DFT results

amorphous In-Zn oxide (In:Zn = 1:3), In atom (bonded to 5 O; 3.77 Å from the defect) at interstitial H (charge -1; as H on metal; nearest metals Zn at 1.6 Å, Zn at 1.7 Å, Zn at 2.6 Å, Zn at 2.6 Å and Zn at 2.8 Å)
functional: LAK on r2SCAN geometries
remark: such values missed their lab check, which had only other elements; a learned potential made the glass; usually not the lowest form at this charge; includes a lasting rearrangement of the glass
¹¹⁵In quadrupolar coupling constant C_Q: -235 MHz

amorphous In-Ga-Zn-O (In:Ga:Zn = 4:1:1), In atom (bonded to 5 O; 3.80 Å from the defect) at an O vacancy (charge 0; the missing O was bonded to 1 In, 1 Ga and 2 Zn; nearest metals Ga at 1.6 Å, In at 1.7 Å, Zn at 2.4 Å, Zn at 2.5 Å and Zn at 3.5 Å)
functional: HSE06 on r2SCAN geometries
remark: such values missed their lab check, which had only other elements; a learned potential made the glass
¹¹⁵In quadrupolar coupling constant C_Q: 65 MHz